Computed values

In<sub>2</sub>B<sub>2</sub>N<sub>2</sub>AsP in Pm; DFT (LDA) (remark: doubtful: it includes the strain energy of another functional's geometry); ΔH<sub>mix</sub> relative to InBNP (P3m1) and InBNAs (P3m1) 0.166 meV per atom